compound; space group; case; theory; remark; formation enthalpy [eV]
orthorhombic Ga5P3As2; Imm2; neutral vacancy on the phosphorus sublattice (VP) (site 2 of 2), 50-atom cell, from the pure elements; HSE; doubtful: it includes the strain energy of another functional's geometry; 3.90